{"compound": "rhombohedral Na₂LaO₆I", "space_group": "#148", "method": "PBEsol", "remark": "without LO-TO splitting", "highest optical phonon frequency at Γ [cm-1]": 730}
{"compound": "VTiCN", "space_group": "P4/nmm", "method": "PBEsol", "remark": "without LO-TO splitting", "highest optical phonon frequency at Γ [cm-1]": 683}
{"compound": "orthorhombic TiGe", "space_group": "#63", "method": "MACE-MPA-0 (machine-learned potential)", "lowest q = 0 optical phonon frequency ν_opt (minus sign if imaginary) [cm-1]": 111.8}
{"compound": "trigonal MgCaPt₂Al₂", "space_group": "#164", "method": "HSE06", "remark": "doubtful: it includes the strain energy of another functional's geometry", "formation energy per atom [eV per atom]": -0.97}
{"compound": "rhombohedral BaLa₂Ir", "space_group": "#160", "method": "PBEsol", "density [g/cm^3]": 6.612, "mean distance to the closest neighbouring atom [Å]": 3.180, "a-axis length [Å]": 4.233, "c-axis lattice parameter [Å]": 29.49, "avg. NN distance at the Ir site (6 neighbors) [Å]": 2.846}
{"compound": "tetragonal HfZrMoCo", "space_group": "#99", "method": "r2SCAN", "net magnetization [Bohr magnetons per atom]": 0.11}
{"compound": "Rb2AgSb", "space_group": "Cmcm", "method": "vdW-DF-cx", "formation energy per atom [eV per atom]": -0.44}
{"compound": "orthorhombic LaInGaSn", "space_group": "#47", "method": "r²SCAN+SOC", "near-Fermi-level density of states (DOS, window half-width ≈ 0.2 eV) [states/eV per atom]": 0.465}